{"compound": "Mg2V2O7", "space_group": "P-1, no. 2", "system": "point defect As_O (site 2 of 7), 3.57% As substitution", "method": "hybrid DFT (HSE06)", "calculated gap between filled and empty levels [eV]": 1.992, "net spin moment of the cell [μB]": 3, "largest spin moment on one atom [μB]": 1.049}
{"compound": "Ga3Al5N7P", "space_group": "P3m1", "system": "Er substituting for Al (site 2 of 5), 1 in 15", "method": "DFT-PBEsol", "calculated gap between filled and empty levels [eV]": 0.000}
{"compound": "NaSc2BiO6", "space_group": "R3, no. 146", "system": "neutral point defect Na_Bi, 40-atom supercell", "method": "hybrid DFT (HSE06)", "calculated gap between filled and empty levels [eV]": 0.000, "net spin moment of the cell [μB]": 4, "largest spin moment on one atom [μB]": 0.854}
{"compound": "In4Ga2AlP7", "space_group": "R3m, no. 160", "system": "neutral point defect V_P (site 3 of 7), 42-atom supercell", "method": "hybrid DFT (HSE06)", "calculated gap between filled and empty levels [eV]": 0.000, "largest spin moment on one atom [μB]": 0.102}
{"compound": "cubic La2O3", "space_group": "Ia-3", "system": "Sr substituting for La (site 1 of 2), 1 in 16", "method": "DD-PBE0", "calculated gap between filled and empty levels [eV]": 0.000}
{"compound": "Ag2SbBS4", "space_group": "Pmn21", "system": "neutral B-on-S antisite (site 1 of 3), 32-atom cell", "method": "DFT-PBEsol", "calculated gap between filled and empty levels [eV]": 0.000, "calculated widest gap near the Fermi level [eV]": 0.254}
{"compound": "CuGeO3", "system": "point defect Li_Cu in a sheet, 1-in-6 replacement", "method": "hybrid DFT (HSE06)", "calculated gap between filled and empty levels [eV]": 0.858, "net spin moment of the cell [μB]": 4, "largest spin moment on one atom [μB]": 0.760}
{"compound": "Zr5S2Se8", "space_group": "P-1", "system": "Bi substituting for S, 1 in 4", "method": "r2SCAN+D3(BJ)", "calculated gap between filled and empty levels [eV]": 0.000}
{"compound": "beta-MoSi2", "space_group": "P6_222, no. 180", "method": "DFT-PBEsol", "calculated gap between filled and empty levels [eV]": 0.035}
{"compound": "BaFeO6I", "space_group": "P312, no. 149", "system": "neutral point defect Ba_i, 27-atom supercell", "method": "hybrid DFT (HSE06)", "remark": "not the ground state", "calculated gap between filled and empty levels [eV]": 0.887, "net spin moment of the cell [μB]": 13, "largest spin moment on one atom [μB]": 4.141}
{"compound": "rock-salt SnSe", "space_group": "Fm-3m, no. 225", "system": "point defect Ge_Se, 1-in-16 replacement", "method": "DFT (LDA)", "calculated gap between filled and empty levels [eV]": 0.000}
{"compound": "GaB2NAs2", "space_group": "P3m1, no. 156", "system": "neutral point defect B_Ga, 54-atom supercell", "method": "DFT (r2SCAN)", "calculated gap between filled and empty levels [eV]": 0.041}
{"compound": "InGa3Al3P7", "space_group": "R3m, no. 160", "system": "neutral point defect V_P (site 3 of 7), 42-atom supercell", "method": "DFT-PBEsol", "remark": "doubtful: it relaxed to a cell whose proportions differ from the given one's by over 8%", "calculated gap between filled and empty levels [eV]": 0.000}
{"compound": "In7NAs6", "space_group": "R3m, no. 160", "system": "neutral point defect V_In (site 1 of 7), 42-atom supercell", "method": "hybrid DFT (HSE06)", "remark": "doubtful: a hybrid seldom loses a moment, so this one has probably kept a false state from its start", "calculated gap between filled and empty levels [eV]": 0.000, "net spin moment of the cell [μB]": 0.000, "largest spin moment on one atom [μB]": 0.708}
{"compound": "chalcopyrite ZnSnSb2", "system": "point defect Ta_Sn, 1-in-8 replacement", "method": "r2SCAN+D3(BJ)-ATM", "calculated gap between filled and empty levels [eV]": 0.000}
{"compound": "ZnN2H4Te", "space_group": "P2_1, no. 4", "system": "neutral point defect V_H (site 4 of 4), 32-atom supercell", "method": "r2SCAN+rVV10", "calculated gap between filled and empty levels [eV]": 1.008}
{"compound": "Sn2Si5CGe6", "space_group": "P1, no. 1", "system": "neutral point defect Si_Sn (site 2 of 2), 28-atom supercell", "method": "hybrid DFT (HSE06)", "calculated gap between filled and empty levels [eV]": 0.125}
{"compound": "LaPSe", "space_group": "Pnma, no. 62", "system": "neutral point defect V_P, 24-atom supercell", "method": "DFT (r2SCAN)", "calculated gap between filled and empty levels [eV]": 0.026}
{"compound": "Mo2VSe2Te4", "space_group": "P3m1, no. 156", "system": "neutral point defect Se_Te (site 1 of 4), 36-atom supercell", "method": "DFT (r2SCAN)", "remark": "doubtful: the moment doesn't fit the electron count, so bands are partly filled on this k-mesh", "calculated gap between filled and empty levels [eV]": 0.000}
{"compound": "Rb3MgH5", "space_group": "I4/mcm", "system": "Au substituting for Mg, 1 in 4", "method": "DD-r2SCANH", "calculated gap between filled and empty levels [eV]": 2.554, "net spin moment of the cell [μB]": 1, "largest spin moment on one atom [μB]": 0.138}
{"compound": "Si8CGe7", "space_group": "Pmm2, no. 25", "method": "hybrid DFT (HSE06)", "calculated gap between filled and empty levels [eV]": 0.171}
{"compound": "6H-SiC", "space_group": "P63mc", "system": "Mo substituting for Si (site 1 of 3), 4.17% Mo", "method": "hybrid DFT (HSE06)", "calculated gap between filled and empty levels [eV]": 0.931, "net spin moment of the cell [μB]": 2, "largest spin moment on one atom [μB]": 1.109}
{"compound": "InTeI", "space_group": "C2/m, no. 12", "system": "point defect Se_I, 1-in-12 replacement", "method": "r2SCANh", "calculated gap between filled and empty levels [eV]": 1.058, "net spin moment of the cell [μB]": 1, "largest spin moment on one atom [μB]": 0.510}
{"compound": "Cd2SnBr6", "space_group": "C2/m, no. 12", "system": "neutral point defect V_Sn, 36-atom supercell", "method": "revPBE0", "calculated gap between filled and empty levels [eV]": 2.308}